DFT results

MnMgSe$_{2}$(001) surface [P-4m2], terminated by a half layer of Mn over Se, from the bulk band edges by HSE -> CBM depth below vacuum 2.69 eV
AlFe$_{3}$Sc$_{2}$(10-10) surface [P6$_{3}$/mmc], terminated by Sc$_{2}$Fe over 2 Fe by r²SCAN -> isotropic part of the surface stress tensor (positive for tension) 0.1 N/m
ordered ZnTe$_{0.5}$Se$_{0.5}$ [Cm], neutral Te vacancy defect, site 2a at 0.68 0 0.54, Te-rich by r²SCAN+rVV10 -> formation energy before geometry optimization 4.37 eV, total moment difference (final − initial) 0.0 μB
BaSF [C2/m], (111) surface, ending in SF over 2 Ba, from the bulk band edges by r²SCAN -> E$_{vac}$ − E$_{VBM}$ 4.49 eV